gaseous BMe2(acac)⁺, doublet, cation of: (acetylacetonato)dimethylborane
functional: ωB97X-D3(BJ)
charge on the B atom from Hirshfeld population analysis (HPA): 0.25 e
min. Hirshfeld charge per Me ligand: 0.02 e
max. Hirshfeld charge on one Me ligand: 0.21 e
Hirshfeld charge on the acac ligand: 0.52 e
Hirshfeld spin density on B: 0.10
minimum Hirshfeld spin population of an individual coordinated methyl group: 0.07